Computed values

With PET-OMat-S (machine-learned potential), we obtain for a hafnium-for-copper substitution in stannite-type Cu₂HgSnSe₄ (1 out of 8) a substitution energy E_sub of -0.64 eV.

With DFT-HSE06, we obtain for a (110)-oriented surface of Ba₂AuCu [Fm-3m] (11.0 Å thick layer) a calculated band gap E_g of 0.00 eV.

With DFT (LDA), we obtain for YGe3 [Cmcm] a density of states within about 0.2 eV of the Fermi energy of 0.316 states/eV per atom.

Calculations on a neutral P vacancy (site 2 of 2) in Ga7P6As [R3] (28-atom cell) with r2SCAN+D3(BJ) yield a calculated max. energy gap near E_F of 1.031 eV.